Calculated properties

Crystal	Symmetry	Method	Colour CIELAB (L*)	Colour CIELAB (a*)	Colour CIELAB (b*)	Colour CIELAB (C*)
Ca3PtAu2	Cmmm	DFT-r2SCAN	82	-5	8	10
Ni5SbTe2	I4/mmm	r²SCAN+rVV10	80	-2	19	20
SnPt2SrSi	No. 129	DFT-r2SCAN	82	-1	5	5
Ni2FeV	No. 123	DFT-r2SCAN	85	-3	2	3
AgPd	No. 59	DFT-r2SCAN	80	0.00	3	3
HfCuSi	P4/nmm	DFT-r2SCAN	73	-1	0.00	1
InNbTaC	No. 164	DFT-r2SCAN	74	0.00	-3	3
SnMgY2N	No. 123	DFT-r2SCAN	70	-3	-1	4
Ti3Ir4In	P4/mmm	DFT-r2SCAN	79	-3	-3	5
PdRhSrSb2	No. 129	DFT-r2SCAN	73	5	19	19
Sr3Pd3Ga2	Cmcm	DFT-r2SCAN	81	-1	9	9
PdPt4S8	R-3m	DFT-r2SCAN	70	-1	-2	2
PdCaSi3	No. 107	DFT-r2SCAN	74	3	-6	7
Zn4AuNi2	No. 139	DFT-r2SCAN	80	7	2	7
Ba2MgGa7	P-4m2	DFT-r2SCAN	81	3	-2	3
La6C2NCl3	C2/m	DFT-r2SCAN	50	10	-2	11
CaPdZnGa2	I-4m2	DFT-r2SCAN	85	-4	16	16
BiRu2La5	No. 140	DFT-r2SCAN	76	-1	3	3
Al8HfY3	No. 160	DFT-r2SCAN	83	-2	4	5
Ga2Pt4Y	No. 136	DFT-r2SCAN	80	2	3	3
HgLa2C2	No. 15	DFT-r2SCAN	78	-3	14	14
Sn2Pt7YP2	No. 139	DFT-r2SCAN	81	-2	-1	2
Ga4Ir2ZrY	No. 38	DFT-r2SCAN	76	2	2	3
Rh9Nb2Sc	No. 123	DFT-r2SCAN	83	4	1	4